Calculated properties

Within DFT-HSE06, C$_{10}$H$_{12}$O$_{14}$Y$_{2}$ [P$\bar{1}$] is found to have an electronic permittivity of 2.59, a refractive index of 1.61, a birefringence of 0.083, a reflectance below the gap of 0.054 and an electronic polarisability of 29.9 Å³ per formula unit. Rb$_{3}$Cu$_{2}$Cl$_{7}$ [Ccce] was studied in r²SCAN+rVV10, where its rms displacement at 298 K (Cl, a) equals 0.150 Å, its rms displacement at 298 K (Cl, b) equals 0.139 Å and its rms displacement at 298 K (Cl, c) equals 0.150 Å. SrZn$_{2}$P$_{2}$ [P$\bar{3}$m1] was studied in DFT-r2SCAN, where its rms displacement along one axis at 0 K (Sr) equals 0.041 Å, its rms displacement along one axis at 0 K (Zn) equals 0.047 Å and its rms displacement along one axis at 0 K (P) equals 0.049 Å. W$_{3}$Se$_{2}$S$_{4}$ [P$\bar{6}$m2] was studied in r²SCAN+rVV10, where its nearest neighbours (W–S) equals 2.42 Å and its nearest neighbours (W–Se) equals 2.51 Å. ordered InAs$_{0.25}$P$_{0.75}$ [Amm2] was studied in DFT-r2SCAN, where its refractive indices for light polarised (along a) equals 3.206, its refractive indices for light polarised (along b) equals 3.202 and its refractive indices for light polarised (along c) equals 3.199. germanium dioxide [I$\bar{4}$m2] was studied in DFT-r2SCAN, where its mean phonon frequency (Ge) equals 301 cm-1 and its mean phonon frequency (O) equals 491 cm-1. Within DFT-r2SCAN, CaPt$_{3}$O$_{6}$ [Cmmm] is found to have an electron Frohlich coupling of 0.832, an electron polaron binding of 33 meV and a mean longitudinal polar phonon of 39 meV. Ba$_{2}$SrTeO$_{6}$ [R$\bar{3}$] was studied in DFT-r2SCAN, where its highest mode slope equals 7.7 cm-1/GPa, its highest mode Gruneisen parameter equals 1.16, its least Gruneisen parameter of modes from 50 cm-1 equals 0.33 and its bulk modulus equals 109 GPa. Free carriers (electrons) in BaLaAgTe$_{2}$Se [Cmcm] was studied in HSE06+SOC, where its highest power factor over relaxation time (300 K) equals 3.3 ×10¹⁰ W/(m K² s), its highest power factor over relaxation time (600 K) equals 9.1 ×10¹⁰ W/(m K² s) and its highest power factor over relaxation time (900 K) equals 17 ×10¹⁰ W/(m K² s). AgRh(SO$_{4}$)$_{2}$ [C2/m] was studied in r²SCAN+SOC, where its undoped Seebeck coefficient with scattering by density of states (900 K) equals -49 μV/K. Sr$_{8}$PtSi$_{2}$O$_{14}$ [C2] was studied in DFT-r2SCAN, where its energy above hull equals 3 meV/atom, its cohesive energy equals 5.70 eV/atom, its density equals 5.35 g/cm³ and its formation energy with spin-orbit coupling equals -2.941 eV/atom. Within DFT-r2SCAN, orthorhombic lanthanum borate is found to have a strongest infrared line of 1268 cm-1, a strongest infrared line's intensity of 1193 km/mol, a total infrared intensity of 4113 km/mol and a highest polar longitudinal frequency of 1389 cm-1.